DFT results

Within r2SCAN, Ba2O(O2) (space group P4/nmm) is found to have an E_form of -2.34 eV per atom.

Within r2SCAN, RbAgSnBi2 (space group I4/mmm) is found to have an atomic volume of 33.7 Å³ per atom.

NiFe2SiO6 (space group P-1) was studied in r²SCAN+U, where its atomic volume equals 10.5 Å³ per atom.

the potassium copper nickel sulfide KCu₂Ni₂S₃ (space group Pmm2) was studied in r2SCAN, where its E_form equals -0.49 eV per atom.

The (201̄) facet of magnesium indium telluride Mg₃In₄Te₉ (space group C2) was studied in r²SCAN+rVV10, where its surface energy γ equals 0.46 J m-2.

Within r²SCAN+rVV10, the bismuth tin oxide Bi₂SnO₄ (space group P4mm) is found to have an E_form of -1.26 eV per atom.

the aluminum titanium nitride AlTiN (space group P3m1) was studied in r2SCAN, where its atomic volume equals 12.3 Å³ per atom.

the iron aluminum germanide Fe₆Al₉Ge (space group P4mm) was studied in PBEsol, where its density ρ equals 5.53 g/cm³, its energy relative to competing phases equals 5 meV per atom and its electronic density of states at the Fermi level N(E_F) equals 0.25 per eV per atom.